First-principles data

| Crystal | Space group | Case | expt. | Functional | Remark | Result |
|---|---|---|---|---|---|---|
| Ba3GeS5 | P-43m | - | - | r²SCAN | - | average high-frequency dielectric constant 4.364; n_avg (long-wavelength limit, mean over directions) 2.089; double refraction (ne − no) 0.000 |
| RbLiCd3O4 | Cm | - | - | PBEsol | doubtful | average high-frequency dielectric constant 5.224; n_avg (long-wavelength limit, mean over directions) 2.286 |
| CdMgP4Sn2 | I-4, tetragonal | - | - | PBEsol | doubtful | average high-frequency dielectric constant 10.94; n_avg (long-wavelength limit, mean over directions) 3.308 |
| Ac4N2O2Se | C2/m, monoclinic | - | - | PBEsol | doubtful | average high-frequency dielectric constant 6.336; n_avg (long-wavelength limit, mean over directions) 2.517 |
| CdBr3 | C2 | - | - | r²SCAN | doubtful: it relaxed to a cell whose proportions differ from the given one's by over 8% | average high-frequency dielectric constant 3.540; n_avg (long-wavelength limit, mean over directions) 1.881 |
| Cl6KMgP | P312, trigonal | - | - | r2SCAN+D4 | - | average high-frequency dielectric constant 3.102; n_avg (long-wavelength limit, mean over directions) 1.761; double refraction (ne − no) -0.166 |
| Al2S2Se | I4_1md, tetragonal | - | - | AK13 | - | average high-frequency dielectric constant 3.817; n_avg (long-wavelength limit, mean over directions) 1.954; double refraction (ne − no) -0.039 |
| Mg2Cd3SSe4 | R3m | +0.75% biaxial strain in the (0001) plane | - | PBEsol | doubtful | average high-frequency dielectric constant 6.251; n_avg (long-wavelength limit, mean over directions) 2.500 |
| MgBe2ZnS4 | P-42m | - | - | r²SCAN | - | average high-frequency dielectric constant 4.768; n_avg (long-wavelength limit, mean over directions) 2.184; double refraction (ne − no) 0.025 |
| Cl6SrZn2 | C2/m, monoclinic | - | - | r²SCAN | - | average high-frequency dielectric constant 2.699; n_avg (long-wavelength limit, mean over directions) 1.643 |
| Cl6GeNa2Sn | R3, rhombohedral | - | - | EV93 | doubtful | average high-frequency dielectric constant 3.305; n_avg (long-wavelength limit, mean over directions) 1.818 |
| F2INa3 | P-3m1, trigonal | - | - | PBEsol | doubtful | average high-frequency dielectric constant 2.828; n_avg (long-wavelength limit, mean over directions) 1.682 |
| alpha-Bi2O3 | - | +0.8% biaxial strain in the (001) plane | unstrained Bi2O3 (monoclinic, P21/c): refractive index 2.45 (at 589 nm, only one index listed) | r2SCAN+D4 | - | average high-frequency dielectric constant 5.846; n_avg (long-wavelength limit, mean over directions) 2.418 |
| AsCsNa2 | Fm-3m, cubic | - | - | PBEsol | doubtful | average high-frequency dielectric constant 9.846; n_avg (long-wavelength limit, mean over directions) 3.138 |
| AuAsO2 | P21/m | - | - | r²SCAN | - | average high-frequency dielectric constant 6.249; n_avg (long-wavelength limit, mean over directions) 2.500 |
| Al2MgSe4 spinel | - | - | - | r2SCAN+D3(BJ) | - | average high-frequency dielectric constant 6.062; n_avg (long-wavelength limit, mean over directions) 2.462; double refraction (ne − no) 0.000 |
| fluorite-type SrCl2 | Fm-3m | - | electronic permittivity 2.86 (single crystal, 300 K, from classical oscillator fit to measured reflectivity, far-infrared reflectivity), refractive index 1.65 (at 589 nm) | PBEsol | - | average high-frequency dielectric constant 3.017; n_avg (long-wavelength limit, mean over directions) 1.737; double refraction (ne − no) 0.000 |
| FrH3K2 | P-3m1, trigonal | - | - | r²SCAN | - | average high-frequency dielectric constant 2.860; n_avg (long-wavelength limit, mean over directions) 1.691; double refraction (ne − no) 0.000 |
| Ba3N3Ta | Cmcm, orthorhombic | - | - | r²SCAN | doubtful | average high-frequency dielectric constant 7.973; n_avg (long-wavelength limit, mean over directions) 2.824 |
| BeCd2Se4Zn | R3m, rhombohedral | on the lattice of BeCd2ZnS4 | - | r²SCAN | - | average high-frequency dielectric constant 6.336; n_avg (long-wavelength limit, mean over directions) 2.517 |
| F6SrZn2 | P-31m, trigonal | +2% uniaxial strain along [1-100], other dimensions held | - | r2SCAN+D3(BJ)-ATM | - | average high-frequency dielectric constant 2.173; n_avg (long-wavelength limit, mean over directions) 1.474 |
| C4HfSiZr2 | P3m1, trigonal | -0.75% biaxial strain in the (11-20) plane | - | PBEsol | doubtful | average high-frequency dielectric constant 15.48; n_avg (long-wavelength limit, mean over directions) 3.934 |
| AsBe2Na2P | C2/m, monoclinic | - | - | r²SCAN | - | average high-frequency dielectric constant 6.798; n_avg (long-wavelength limit, mean over directions) 2.607 |
| AgCdKSe2 | P2/c, monoclinic | - | - | r²SCAN | - | average high-frequency dielectric constant 4.905; n_avg (long-wavelength limit, mean over directions) 2.215 |